Calculated properties

| Compound | Symmetry | Case | Functional | Remark | Result |
|---|---|---|---|---|---|
| CrIr7 | #225 | -1.5% biaxial strain in the (111) plane | GGA-PBEsol | doubtful | spin-orbit-induced magnetic anisotropy energy (positive for an easy axis) 0.011 meV/atom |
| CoAg5 | #123 | - | GGA-PBEsol | doubtful | spin-orbit-induced magnetic anisotropy energy (positive for an easy axis) 0.025 meV/atom; MAE per unit volume (positive for easy-axis anisotropy) 0.259 MJ/m³ |
| CoNiAgCu | #25 | +1% uniaxial strain along [001], other dimensions held | GGA-PBEsol | doubtful: differences from other cells or methods may come from unequal k-meshes, smearings or other settings | spin-orbit-induced magnetic anisotropy energy (positive for an easy axis) 0.060 meV/atom; MAE per unit volume (positive for easy-axis anisotropy) 0.780 MJ/m³ |
| Fe2CoPt | #139 | - | GGA-PBEsol | doubtful | spin-orbit-induced magnetic anisotropy energy (positive for an easy axis) 0.223 meV/atom; MAE per unit volume (positive for easy-axis anisotropy) 2.947 MJ/m³ |
| TiTaFeCo | F-43m | -2% biaxial strain in the (001) plane | DFT-LDA | doubtful | spin-orbit-induced magnetic anisotropy energy (positive for an easy axis) -0.027 meV/atom; MAE per unit volume (positive for easy-axis anisotropy) -0.336 MJ/m³; orbital moment of the most magnetic element 0.031 μB; energy difference ΔE with respect to the unstrained lattice 3.496 meV/atom; direction-averaged in-plane stress σip (positive for tension) -1.527 GPa |
| CoPt6In | #123 | +1% biaxial strain in the (001) plane | GGA-PBEsol | not the ground state; doubtful | spin-orbit-induced magnetic anisotropy energy (positive for an easy axis) -0.006 meV/atom; MAE per unit volume (positive for easy-axis anisotropy) -0.067 MJ/m³ |
| MnFe4Co2Pt | #139 | - | GGA-PBEsol | doubtful | spin-orbit-induced magnetic anisotropy energy (positive for an easy axis) 0.144 meV/atom; MAE per unit volume (positive for easy-axis anisotropy) 1.949 MJ/m³ |
| FeCo4Mn | #191 | - | GGA-PBEsol | doubtful | spin-orbit-induced magnetic anisotropy energy (positive for an easy axis) -0.053 meV/atom; MAE per unit volume (positive for easy-axis anisotropy) -0.776 MJ/m³ |
| FePt5 | #123 | - | GGA-PBEsol | doubtful | spin-orbit-induced magnetic anisotropy energy (positive for an easy axis) 0.192 meV/atom; MAE per unit volume (positive for easy-axis anisotropy) 2.123 MJ/m³ |
| CoPt2Cu3 | Pmmm | - | GGA-PBEsol | doubtful | spin-orbit-induced magnetic anisotropy energy (positive for an easy axis) -0.022 meV/atom; MAE per unit volume (positive for easy-axis anisotropy) -0.276 MJ/m³ |
| Co2Cu7 | #162 | - | GGA-PBEsol | doubtful | spin-orbit-induced magnetic anisotropy energy (positive for an easy axis) -0.051 meV/atom; MAE per unit volume (positive for easy-axis anisotropy) -0.731 MJ/m³ |
| PtPd3Ni4 | I4/mmm | - | GGA-PBEsol | doubtful | spin-orbit-induced magnetic anisotropy energy (positive for an easy axis) 0.132 meV/atom; MAE per unit volume (positive for easy-axis anisotropy) 1.674 MJ/m³ |
| Mn4FePtNi4 | P4/m | - | GGA-PBEsol | doubtful | spin-orbit-induced magnetic anisotropy energy (positive for an easy axis) -0.225 meV/atom; MAE per unit volume (positive for easy-axis anisotropy) -2.960 MJ/m³ |
| Fe2Ir2Co2GaSi | #115 | - | DFT-LDA | doubtful | spin-orbit-induced magnetic anisotropy energy (positive for an easy axis) -0.313 meV/atom; MAE per unit volume (positive for easy-axis anisotropy) -4.238 MJ/m³ |
| Pt4NiCd | #123 | - | DFT-LDA | doubtful: differences from other cells or methods may come from unequal k-meshes, smearings or other settings | spin-orbit-induced magnetic anisotropy energy (positive for an easy axis) 0.002 meV/atom; MAE per unit volume (positive for easy-axis anisotropy) 0.019 MJ/m³ |
| MnRhNiGa | #47 | - | DFT-LDA | - | spin-orbit-induced magnetic anisotropy energy (positive for an easy axis) -0.113 meV/atom; MAE per unit volume (positive for easy-axis anisotropy) -1.474 MJ/m³; orbital moment of the most magnetic element 0.020 μB; isotropic Poisson ratio (VRH) 0.330; polycrystalline longitudinal sound velocity 5.757 km/s; transverse acoustic velocity vT in polycrystalline form 2.900 km/s |